Calculated properties

Task: estimate the GW (G0W0 from LDA) result for ordered Si₀.₅Ge₀.₅ (P3m1) ((101̄0) plane strained biaxially by +2%).
Answer: computed smallest direct gap 1.020 eV

Task: estimate the PBEsol result for trihafnium tetranitride (I4̄3d) (+2.4% (001) biaxial strain, out-of-plane dimension fixed).
Answer: mean distance to the nearest neighbour 2.064 Å, shortest distance from N to its first shell of neighbours 2.064 Å and longest distance from N to its first shell of neighbours 2.073 Å

Q: What does GFN1-xTB (tight binding) give for Ti₄CN₃ (P4/mmm) (uniaxial strain ε = +1% along [001])?
A: The energy relative to the unstrained cell is 1.010 meV/atom and the uniaxial stress, positive in tension is 2.934 GPa.

Q: What does PBEsol give for magnesium metastannate (R32) (at 5 gigapascals)?
A: The lattice constant a is 5.209 Å, the lattice constant c is 14.02 Å, the density is 5.777 g/cm³, the mean distance to the nearest neighbour is 2.025 Å and the mean distance from the Mg site to its 6 nearest neighbours is 2.095 Å.

Q: What does PBE give for BaPbO3 (Imma) (-1.5% uniaxial strain along [100]) (remark: doubtful: the gap is so narrow that the bands may be inverted)?
A: The electron effective mass is 0.56 electron masses.

Task: estimate the SevenNet-l3i5 (machine-learned potential) result for ordered MgS₀.₃₇₅Se₀.₆₂₅ (R3m).
Answer: volume 25 Å³ per atom

Q: What does PBEsol give for CoCu (P6̄m2) (uniaxial strain ε = +2% along [112̄0])?
A: The volume is 11 Å³ per atom.

Q: What does PBEsol give for CrFeTe₂ (P3̄m1)?
A: The magnetic moment is 1.0 μB per atom.

Q: What does PBEsol give for CoNi₄Al₅ (P4/mmm) (uniaxial strain ε = -1% along [100])?
A: The lattice constant c is 14.44 Å, the density is 6.135 g/cm³, the mean distance to the nearest neighbour is 2.467 Å, the shortest distance from Al to its first shell of neighbours is 2.456 Å, the longest distance from Al to its first shell of neighbours is 2.476 Å and the mean transverse strain is 0.356 %.

Task: estimate the HSE06 result for KSn₂Cl₅ (I4/mcm).
Answer: computed smallest direct gap 3.987 eV

Q: What does PBEsol give for MnZnTe₂ (P4̄m2) (+1.5% (001) biaxial strain, out-of-plane dimension fixed)?
A: The electron effective mass is 0.69 electron masses.

Q: What does PET-OMat-S+D3(BJ) (machine-learned potential) give for ordered W₀.₂₅Mo₀.₇₅S₂ (Imm2) ((010) plane strained biaxially by +1%)?
A: The volume is 18 Å³ per atom.

Q: What does PBEsol give for barium selenate (F4̄3m) (same cell size and shape as BaSO₄)?
A: The bulk modulus is 88 GPa.

Q: What does LDA give for PbGeSe₂ (P4/mmm)?
A: The formation energy is -0.3 eV per atom.

Task: estimate the LDA result for L21 MnCu₂Al.
Answer: magnetic moment 0.8 μB per atom
Experiment gives MnCu2Al (Fm-3m) a saturation moment per atom of 1.03 μB (Heusler, 0 K).

Q: What does AM05 give for Ga₆AlP₃As₄ (R3m)?
A: The electron effective mass is 0.18 electron masses.